* Lu2O3 (space group R-3c): WC theoretical energy band gap 3.95 eV; vs experiment: Lu2O3 (Ia-3): band gap 5.5 eV
* BaTl2O4 (space group Cmcm), +1% [001] uniaxial strain: DFT (PBEsol) theoretical energy band gap 0.00 eV
* TiRuNi3Al3 (space group Amm2), +0.8% uniaxial strain along [100]: MS0 theoretical energy band gap 0.00 eV
* PbCu3O4 (space group Pc): HSE06 hybrid DFT theoretical energy band gap 0.00 eV
* NiPtBi3 (space group P21/m), -1.5% [001] uniaxial strain: HSE12s theoretical energy band gap 0.00 eV
* Cu2CdSiSe3Te (space group Cm): LMBJ theoretical energy band gap 1.04 eV
* C8H7BrO2Ru (space group P-1): vdW-DF2 theoretical energy band gap 2.12 eV
* LaZr (space group Pm-3m): HSE06 hybrid DFT theoretical energy band gap 0.00 eV
* AgZrPd2 (space group P63/mmc): HSE06 hybrid DFT theoretical energy band gap 0.00 eV
* Mg2Ti2Ir2InAl (space group P-4m2), +0.5% (001) biaxial strain: WC theoretical energy band gap 0.79 eV
* Au2AgCu2Ga2 (space group C2/m): DFT (PBEsol) theoretical energy band gap 0.00 eV
* TaAg8 (space group I4/mmm), at 6 GPa: rMS-RPBEl theoretical energy band gap 0.00 eV
* C5H10CdN4O4S2 (space group P212121): vdW-DF-cx theoretical energy band gap 3.90 eV
* Cu4MgSn (space group C2/m), in the Cu4ZnSn lattice: DFT (PBEsol) theoretical energy band gap 0.00 eV
* TiIr2Ga (space group I4/mmm): HSE12s theoretical energy band gap 0.00 eV
* Ca3ScAu4 (space group P4/mmm): vdW-DF-cx theoretical energy band gap 0.00 eV